Calculated properties

[optPBE-vdW] MgCu2SiS2TeSe (Cm): conduction-band effective mass = 0.18 m₀
[GGA-PBEsol] ThCr2Si2-type SrCo2Si2 (I4/mmm), neutral Co vacancy, 25-atom cell, from the pure elements: ΔEf = 1.54 eV